We ran DFT-PBEsol on orthorhombic W₂MoSi₆ in C222 ((100) in-plane biaxial strain of +2.4%) and found that its energy relative to the unstrained cell is 23.54 meV/atom and its mean in-plane stress, positive in tension is 11.35 GPa.
When cubic barium titanium oxide ((001) in-plane biaxial strain of -1%) is calculated with PET-OMat-S (machine-learned potential), the energy relative to the unstrained cell is 2.559 meV/atom and the mean in-plane stress, positive in tension is -3.187 GPa.
We ran MACE-MPA-0 (machine-learned potential) on LiSr4Mg in I422 (+3% biaxial strain in the (100) plane, other dimensions held) and found that its energy relative to the unstrained cell is 7.623 meV/atom and its mean in-plane stress, positive in tension is 0.876 GPa.
We ran DFT-PBE on monoclinic Ga₃As₂Sb in Cm ([001] axis strained uniaxially by +0.8%) and found that its energy relative to the unstrained cell is 0.442 meV/atom and its uniaxial stress, positive in tension is 0.720 GPa.
We ran PET-MAD-S 1.6 (machine-learned potential) on Zn2AsBr in P3m1 (+3% biaxial strain in the (11-20) plane, other dimensions held) and found that its energy relative to the unstrained cell is 8.825 meV/atom and its mean in-plane stress, positive in tension is 1.630 GPa.
When aluminium nitride (+2.25% shear, axes [11̄00] and [0001]) is calculated with PET-OMat-S (machine-learned potential), the energy relative to the unstrained cell is 1.939 meV/atom and the shear stress is 2.589 GPa.
When ilmenite cadmium metatitanate ((0001) in-plane biaxial strain of -1%) is calculated with MACE-MPA-0 (machine-learned potential), the energy relative to the unstrained cell is 2.374 meV/atom and the mean in-plane stress, positive in tension is -3.131 GPa.
When a two-dimensional (2D) nanosheet of diarsenic trisulfide (in-plane uniaxial ε = +2%, ⊥ shortest lattice translation) is calculated with DFT-PBEsol, the energy relative to the unstrained cell is 1.999 meV/atom and the uniaxial stress, positive in tension is 0.726 N/m.
When Cr3Si-type V₃Pt (under biaxial strain of +3% in the (110) plane, other dimensions fixed) is calculated with DFT-PBE (remark: doubtful), the energy relative to the unstrained cell is 35.61 meV/atom.
When tetragonal Ba₂MnFeO₆ in P4/mmm (ε = -2.4% along [100], all other strain components zero) is calculated with PET-OMat-S (machine-learned potential), the energy relative to the unstrained cell is 4.829 meV/atom and the uniaxial stress, positive in tension is -5.135 GPa.
We ran DFT-PBE on Th2S3-type dititanium trioxide ((001) in-plane biaxial strain of +1%) and found that its energy relative to the unstrained cell is 2.450 meV/atom and its mean in-plane stress, positive in tension is 4.538 GPa.
When ZrTiO4 in Pmma (-1.5% biaxial strain in the (001) plane) is calculated with rigid-ion Morse (force field), the energy relative to the unstrained cell is 7.236 meV/atom and the mean in-plane stress, positive in tension is -6.003 GPa.